First-principles data

1. CoFe (Imma): PBE density of states within about 0.2 eV of the Fermi level 0.664 states/eV per atom, mean Fermi velocity 3.903 10⁵ m/s, spin polarisation near the Fermi level -57.02 %, largest spin moment on one atom 2.724 μB [experiment: CoFe (CuZn type, Pm-3m): ordered moment 3 μB (for Fe, ordered state)]
2. 1T-tantalum disulfide, nanosheet, 2 layers: rev-vdW-DF2 density of states within about 0.2 eV of the Fermi level 0.513 states/eV per atom
3. Nb4CrN5 (I4/mmm): vdW-DF-cx (remark: not the ground state) density of states within about 0.2 eV of the Fermi level 0.449 states/eV per atom, spin polarisation near the Fermi level 7.60 %, largest spin moment on one atom 2.510 μB
4. fluorite-type Al2Cu (Fm-3m): PBE density of states within about 0.2 eV of the Fermi level 0.285 states/eV per atom, mean Fermi velocity 11.41 10⁵ m/s
5. SrCo2As2 (I4/mmm), (101) surface, 7.5 Å film: vdW-DF-cx density of states within about 0.2 eV of the Fermi level 0.551 states/eV per atom, largest spin moment on one atom 0.001 μB
6. GaAl3, film with its surfaces parallel to the (100) planes, about 13 Å thick ({211} on the underlying cubic axes), with In for the outermost Ga: PBEsol density of states within about 0.2 eV of the Fermi level 0.420 states/eV per atom
7. cobalt (Fm-3m), (111) surface, 4.0 Å film: PBEsol density of states within about 0.2 eV of the Fermi level 0.773 states/eV per atom, spin polarisation near the Fermi level -58.20 %, largest spin moment on one atom 1.662 μB
8. TiS (P63/mmc), (10-10) surface, 11.1 Å film: PBE density of states within about 0.2 eV of the Fermi level 0.831 states/eV per atom
9. rock-salt TiC (Fm-3m), (110) surface, 9.2 Å film: LDA density of states within about 0.2 eV of the Fermi level 0.389 states/eV per atom
10. LiTiO2 (P4/mmm): PBEsol density of states within about 0.2 eV of the Fermi level 0.271 states/eV per atom, mean Fermi velocity 5.702 10⁵ m/s
11. AuInSe2 (R3m): LDA density of states within about 0.2 eV of the Fermi level 0.223 states/eV per atom, mean Fermi velocity 3.489 10⁵ m/s
12. α-TiCl3 (R-3), sheet, 2 layers: LDA density of states within about 0.2 eV of the Fermi level 0.808 states/eV per atom, spin polarisation near the Fermi level 98.96 %, largest spin moment on one atom 0.737 μB
13. LiHg3 (P63/mmc): WC density of states within about 0.2 eV of the Fermi level 0.282 states/eV per atom
14. nickel monosilicide (Pmmn), (001) surface, 4.7 Å film: rVV10 (remark: doubtful) density of states within about 0.2 eV of the Fermi level 0.351 states/eV per atom
15. delta′-niobium nitride, (10-10) surface, 10.2 Å film: r2SCAN density of states within about 0.2 eV of the Fermi level 0.396 states/eV per atom
16. Cu2Zn (Cmcm), (001) surface, 5.5 Å film: PBEsol (remark: doubtful) density of states within about 0.2 eV of the Fermi level 0.279 states/eV per atom
17. FeBC (P63mc): PBEsol density of states within about 0.2 eV of the Fermi level 0.455 states/eV per atom, spin polarisation near the Fermi level -26.33 %, largest spin moment on one atom 2.443 μB
18. PdZnAl (F-43m), (110) surface, 8.3 Å film: PBEsol density of states within about 0.2 eV of the Fermi level 0.390 states/eV per atom
19. tungsten phosphide, film with its surfaces parallel to the (100) planes, about 8 Å thick: rSCAN density of states within about 0.2 eV of the Fermi level 0.499 states/eV per atom
20. Ge3C (P3m1), (11-20) surface, 9.1 Å film: PBE (remark: doubtful) density of states within about 0.2 eV of the Fermi level 0.138 states/eV per atom
21. Ti2HfCN2 (Immm), (010) surface, 4.4 Å film: PBEsol density of states within about 0.2 eV of the Fermi level 0.443 states/eV per atom
22. Ta2PdSe6 (C2/m), nanosheet, 2 layers: vdW-DF-cx density of states within about 0.2 eV of the Fermi level 0.136 states/eV per atom
23. WSiC2 (R3m), (11-20) surface, 4.6 Å film: PBEsol density of states within about 0.2 eV of the Fermi level 0.440 states/eV per atom
24. europium sulfide (Fm-3m), (001) surface, 5.7 Å film: PBE (remark: doubtful) density of states within about 0.2 eV of the Fermi level 0.577 states/eV per atom, spin polarisation near the Fermi level 90.63 %
25. Ta2WMoSi8 (Cmm2), (010) surface, 12.0 Å film: RPBE density of states within about 0.2 eV of the Fermi level 0.458 states/eV per atom
26. CoNiAl2 (P21), (100) surface, 13.7 Å film: optB88-vdW density of states within about 0.2 eV of the Fermi level 0.639 states/eV per atom
27. Si2CGe (Pmn21), (100) surface, 5.0 Å film: PBEsol density of states within about 0.2 eV of the Fermi level 0.340 states/eV per atom
28. NbWS4 (Pm), nanosheet, 2 layers: PW91 density of states within about 0.2 eV of the Fermi level 0.483 states/eV per atom
29. molybdenum diphosphide (Cmc21), (010) surface, 22.3 Å film: PBE density of states within about 0.2 eV of the Fermi level 0.208 states/eV per atom
30. W3Mo2 (C2/m): PW91 density of states within about 0.2 eV of the Fermi level 0.522 states/eV per atom
31. CoNi2Si6 (P-3m1), (11-20) surface, 3.8 Å film: PBE density of states within about 0.2 eV of the Fermi level 0.430 states/eV per atom
32. SnGe4C (P3m1), (11-20) surface, 5.8 Å film: PW91 density of states within about 0.2 eV of the Fermi level 0.214 states/eV per atom